Calculations on hydrogen in an interstitial position adjacent to a substitutional titanium impurity at the silicon site (H<sub>i</sub>–Ti<sub>Si</sub>) in 4H-SiC (4H phase, q = +1, Si lattice site with 4 Si–C distances of 1.88–1.89 Å) with r2SCAN (remark: such values missed their lab check; the frozen core may make Si's shifts 10 to 20% too large) yield an initial-state Si 2p core-level binding energy shift relative to the pristine crystal for an atom 3.0 Å from the defect center of 0.32 eV, an average change in silicon 2p binding energy from its perfect-crystal value for 3 atoms 3.1 Å from the defect center (initial-state approximation) of 0.28 eV, an initial-state Si 2p core-level binding energy shift relative to the pristine crystal for an atom 3.2 Å from the defect center of 0.64 eV, an average change in silicon 2p binding energy from its perfect-crystal value for 2 atoms 3.3 Å from the defect center (initial-state approximation) of 0.64 eV and an initial-state Si 2p core-level binding energy shift relative to the pristine crystal for an atom 5.1 Å from the defect center of 0.83 eV.